First-principles data

crystal; symmetry; case; functional; remark; result
CdHgSeTe; P3m1, no. 156; P atom occupying a Se lattice site (site 1 of 3), sublattice concentration 1/9; r2SCAN+rVV10; -; energy of substitution 1.44 eV
Ta2Co3Sn; -; (10-10)-oriented film, roughly 13 angstroms thick, using the ordered phase's crystallographic axes, outermost cobalt atoms replaced by nickel; r²SCAN; -; electronic density of states near the Fermi level (within about 0.2 eV) 1.138 states/eV per atom
Ti5TaC5; P-1, no. 2; neutral C vacancy (site 2 of 3), 33 atoms per supercell; HSE; doubtful: the average over energy may be far from the value at the Fermi level itself, and can even change the other way; electronic density of states near the Fermi level (within about 0.4 eV) 0.292 states/eV per atom
BaPd4B; Pnma, no. 62; neutral Ba vacancy, 24 atoms per supercell; AM05; -; electronic density of states near the Fermi level (within about 0.4 eV) 0.314 states/eV per atom
Hf2Zr2NbS10; P-3m1, no. 164; neutral Hf vacancy, 45 atoms per supercell; r2SCAN+SOC; doubtful: the cells may differ in a second way, such as a distortion that only some of them made, so their differences needn't come from the stated change; electronic density of states near the Fermi level (within about 0.4 eV) 0.119 states/eV per atom
D022 TaPd3; -; Pt atom occupying a Pd lattice site (site 2 of 2), sublattice concentration 1/27; GGA-PBEsol; -; electronic density of states near the Fermi level (within about 0.4 eV) 0.390 states/eV per atom
Hf4Nb2Al3C3; C2/c, no. 15; neutral C on the Al site (site 1 of 2), 24 atoms per supercell; r²SCAN; -; electronic density of states near the Fermi level (within about 0.4 eV) 0.342 states/eV per atom
Mn; Cmcm, no. 63; -; optB86b-vdW; -; electronic density of states near the Fermi level (within about 0.2 eV) 1.261 states/eV per atom
LaCu2Zn4; I4/mmm, no. 139; (101) slab, 8.0 Å thick film; GGA-PBEsol; -; surface energy per unit area 1.46 J/m2
Ta2Nb2CrC5; R-3m, no. 166; Ti atom occupying a Ta lattice site, sublattice concentration 1/8; GGA-PBEsol; -; energy of substitution -0.70 eV
ScIn6GaN8; C2/m, no. 12; neutral N vacancy (site 3 of 4), 32 atoms per supercell, pure elements as reference; GGA-PBEsol; -; formation energy E_f 1.90 eV
Chevrel-phase Mo3Te4; -; Bi atom occupying a Mo lattice site, sublattice concentration 1/12; r²SCAN; -; energy of substitution 2.72 eV
Ti2CoGa; P4/mmm, no. 123; (110) slab, 9.8 Å thick film; AM05; -; electronic density of states near the Fermi level (within about 0.2 eV) 1.069 states/eV per atom
La2YCu3O6; C2/m, no. 12; (110) slab, 10.8 Å thick film; GGA-PBEsol; -; electron affinity χ 1.59 eV
Cd3Zn3Se2Te4; Pm; Cl substituting for Se (next to 4 Cd), 1 in 4; GGA-PBEsol; -; "calculated max. energy gap near EF 0.584 eV; calculated energy gap between occupied and unoccupied states 0.000 eV"
Ba2OHI; -; (100)-oriented film, roughly 12 angstroms thick, using the ordered phase's crystallographic axes, outermost barium atoms replaced by lead; r²SCAN; -; electron affinity χ 2.12 eV
Co2Pd3Si10; Immm, no. 71; -; r²SCAN; -; mean atomic volume 14.4 A^3/atom
Nb5Cr; Cmmm; neutral Cr-on-Nb antisite (site 3 of 3), 24-atom cell; r²SCAN; -; electronic density of states near the Fermi level (within about 0.4 eV) 1.198 states/eV per atom
Sr2Zn4AlSn3; P-4m2, no. 115; -; GGA-PBEsol; -; mean atomic volume 22.6 A^3/atom
AuCu2Zn; Pmmm, no. 47; (110) slab, 8.7 Å thick film; PET-OMat-S (machine-learned potential); -; surface energy per unit area 0.98 J/m2
BaCu2O3; Cmmm, no. 65; -; LDA; -; electronic density of states near the Fermi level (within about 0.4 eV) 0.316 states/eV per atom
zinc-blende ZnS; F-43m; B substituting for Zn, 1 in 27; r²SCAN; doubtful; "net spin magnetisation per cell 0.250 μ_B; maximum site-projected spin moment 0.041 μ_B"
Cu3BiS4; Pmn21, no. 31; Mo atom occupying a Bi lattice site, sublattice concentration 1/4; HSE; -; electronic density of states near the Fermi level (within about 0.4 eV) 0.373 states/eV per atom
CdI2-type SiS2; -; -; DD-RSH-CAM; -; "calculated max. energy gap near EF 2.543 eV; calculated energy gap between occupied and unoccupied states 2.543 eV"
ScFeIrRh; F-43m, no. 216; (110) slab, 8.7 Å thick film; BLYP; -; magnetic moment per atom 0.97 μB/atom
Ba2CuGa7; Cmm2, no. 35; Al atom occupying a Ga lattice site (site 2 of 5), sublattice concentration 1/21; GGA-PBEsol; doubtful; electronic density of states near the Fermi level (within about 0.4 eV) 0.348 states/eV per atom
Sc2Zn2O5; P-3m1; (10-10) surface, 5.5 Å film; optPBE-vdW; -; electron affinity χ 4.78 eV
TiRu2Ni2Al3; Cm; Mo substituting for Ti, 1 in 4; LDA; -; electronic density of states near the Fermi level (within about 0.4 eV) 0.554 states/eV per atom
CsCl-type CoSi; Pm-3m, no. 221; Au atom occupying a Co lattice site, 12.5% Au substitution; r2SCAN+SOC; -; "electronic density of states near the Fermi level (within about 0.4 eV) 0.539 states/eV per atom; net spin magnetisation per cell 4.819 μ_B; maximum site-projected spin moment 0.794 μ_B; highest atom-resolved orbital moment mL in absolute value 0.021 μ_B"
LiBaAlF6; P312, no. 149; -; vdW-DF-C09; doubtful: it includes the strain energy of another functional's geometry; ΔEf -3.70 eV per atom
A15 Nb3Rh; -; Mn atom occupying a Nb lattice site, sublattice concentration 1/24; r²SCAN; -; "a-axis length 5.134 Å; mean distance between the dopant and its 14 nearest neighbours 2.966 Å; ΔV/V (per-atom volumes) -0.832 %"
CsKNa2Te2; P-3m1; (10-10) surface, 13.9 Å film; MS-PBEl; -; electron affinity χ 2.25 eV